Computed values

Compound; Symmetry; System; Theory; Ionization potential (IP) [eV]
Ga5P3Sb2; Imm2; (100) surface, 8.1 Å film; r2SCAN+D3(BJ); 5.20